DFT results

compound; symmetry; method; result
Nb2VSn; P4_2/mmc, No. 131; DFT (r2SCAN); ρλ along the worst axis 18.1 ×10⁻¹⁶ Ω m²
Ag5Cl2F5; P-1, No. 2; DFT (r2SCAN); "ρλ along the worst axis 793 ×10⁻¹⁶ Ω m²; degree of transport spin polarisation 21 %"
Pd2Se3; C2/m, No. 12; DFT (r2SCAN); ρλ along the worst axis 36.8 ×10⁻¹⁶ Ω m²
Ag5InSn2; I4/mmm; DFT (r2SCAN); ρλ along the worst axis 11.6 ×10⁻¹⁶ Ω m²
Ba2RhIn; Amm2, No. 38; DFT (r2SCAN); ρλ along the worst axis 66.1 ×10⁻¹⁶ Ω m²
La2Pt4SbAs3; P-4m2; DFT (r2SCAN); ρλ along the worst axis 46.1 ×10⁻¹⁶ Ω m²
Nb4V2In3C3; C2/c, No. 15; DFT (r2SCAN); ρλ along the worst axis 26.6 ×10⁻¹⁶ Ω m²
Sr2Pt3CuAl4; P-4m2, No. 115; DFT (r2SCAN); ρλ along the worst axis 29.2 ×10⁻¹⁶ Ω m²
Nb5GaB2; I4/mcm; DFT (r2SCAN); ρλ along the worst axis 26.6 ×10⁻¹⁶ Ω m²
Cr3RhAs4; P2/m; DFT (r2SCAN); "ρλ along the worst axis 23.0 ×10⁻¹⁶ Ω m²; degree of transport spin polarisation 4 %"
BaAu2InS4; I222; r²SCAN+rVV10; ρλ along the worst axis 50.0 ×10⁻¹⁶ Ω m²
Cu4AgAu7; P-1, No. 2; DFT (r2SCAN); ρλ along the worst axis 11.9 ×10⁻¹⁶ Ω m²
Sc2HfNi3; Cmmm, No. 65; DFT (r2SCAN); ρλ along the worst axis 10.9 ×10⁻¹⁶ Ω m²
V2Mn2Fe2GeSi; P-4m2; DFT (r2SCAN); ρλ along the worst axis 182 ×10⁻¹⁶ Ω m²
Sr3Ag7Sb4; C2/m, No. 12; DFT (r2SCAN); ρλ along the worst axis 171 ×10⁻¹⁶ Ω m²
TaGe2; I4/mmm, No. 139; DFT (r2SCAN); ρλ along the worst axis 17.8 ×10⁻¹⁶ Ω m²
Y6Ru2In; Immm, No. 71; DFT (r2SCAN); ρλ along the worst axis 47.7 ×10⁻¹⁶ Ω m²
Ni5SbTe2; I4/mmm, No. 139; r²SCAN+rVV10; ρλ along the worst axis 79.7 ×10⁻¹⁶ Ω m²
La2Cu3Si3; Amm2, No. 38; DFT (r2SCAN); ρλ along the worst axis 34.1 ×10⁻¹⁶ Ω m²
Mn2RhS4; Imma, No. 74; DFT (r2SCAN); ρλ along the worst axis 119 ×10⁻¹⁶ Ω m²
CaTaIr; P4/nmm, No. 129; DFT (r2SCAN); ρλ along the worst axis 62.6 ×10⁻¹⁶ Ω m²
Mg2NiAl3; P6_3/mmc, No. 194; DFT (r2SCAN); ρλ along the worst axis 17.6 ×10⁻¹⁶ Ω m²
TiV2PtN; P4/mmm; DFT (r2SCAN); ρλ along the worst axis 34.9 ×10⁻¹⁶ Ω m²
Ba2GaBiSb; Pmmn, No. 59; r²SCAN+rVV10; ρλ along the worst axis 183 ×10⁻¹⁶ Ω m²
LaZnAsN; P6_3mc, No. 186; DFT (r2SCAN); "ρλ along the worst axis 22.6 ×10⁻¹⁶ Ω m²; degree of transport spin polarisation -14 %"
V2Rh9Ir; P4/mmm, No. 123; DFT (r2SCAN); ρλ along the worst axis 11.3 ×10⁻¹⁶ Ω m²
YNi3Al2; P6/mmm, No. 191; DFT (r2SCAN); ρλ along the worst axis 20.3 ×10⁻¹⁶ Ω m²
V4MoMn; P4/mmm; DFT (r2SCAN); ρλ along the worst axis 29.4 ×10⁻¹⁶ Ω m²
LaMg3Zn; P2_1/m, No. 11; DFT (r2SCAN); ρλ along the worst axis 28.5 ×10⁻¹⁶ Ω m²
CaRu4P3; P4/mmm, No. 123; DFT (r2SCAN); ρλ along the worst axis 14.6 ×10⁻¹⁶ Ω m²
Fe2Ni5Al; I4/mmm, No. 139; DFT (r2SCAN); "ρλ along the worst axis 13.2 ×10⁻¹⁶ Ω m²; degree of transport spin polarisation 49 %"
YPd2Sn; P21/m; DFT (r2SCAN); ρλ along the worst axis 17.7 ×10⁻¹⁶ Ω m²